First-principles data

[r2SCAN+rVV10 with HSE06 band edges] C7H10N2 in P2_1/c, #14: p-type limit of E_F − E_V = 0.48 eV
[r2SCAN with HSE06 band edges] YNiSb in F-43m: p-type limit of E_F − E_V = -0.97 eV, n-type doping limit (E_CBM − E_F) = -0.96 eV
[r2SCAN with HSE06 band edges] Ba2CaF6 in Immm, #71 (remark: only lower bounds): p-type limit of E_F − E_V = 0.66 eV, n-type doping limit (E_CBM − E_F) = 0.58 eV
[r2SCAN with HSE06 band edges] AgNb3O8 in Ibam, #72: p-type limit of E_F − E_V = 0.81 eV, n-type doping limit (E_CBM − E_F) = 1.26 eV